Simulation summary

Calculations on A15 PtCr₃ (under 3 GPa pressure) with PET-MAD-S 1.6 (machine-learned potential) (remark: without LO-TO splitting) yield a top optical phonon of 239 cm-1. With DFT (r2SCAN), we obtain for ZrHf₃CN₃ (Pm-3m) (ε_biax = +1.6% in the (110) plane, all other strains zero) a lowest optical phonon at the zone centre (negative if imaginary) of 141.6 cm⁻¹. Calculations on Ga₂Zr₃Nb (Fmm2) with hybrid DFT (HSE06) (remark: doubtful: the average over energy may be far from the value at the Fermi level itself, and can even change the other way) yield a density of states within about 0.2 eV of the Fermi level of 0.606 states/eV per atom. Calculations on L12 Ir₃V with RPA@r2SCAN yield an energy of formation of -0.53 eV/atom. Calculations on Ga₃VZr₂ (R-3m) with DFT (r2SCAN) yield a net moment of 0.19 μB/atom. Calculations on ordered Mg₀.₂₅Zn₀.₂₅Cd₀.₅Te₀.₅Se₀.₅ (Cm) with hybrid DFT (HSE06) yield a calculated band gap of 1.74 eV. With PET-OMAD-S (machine-learned potential), we obtain for scandium disilicide (Cmcm) an energy of formation of -0.63 eV/atom. With DFT (r2SCAN), we obtain for In₄YN₅ (I-4m2) a lowest optical phonon at the zone centre (negative if imaginary) of 70.64 cm⁻¹.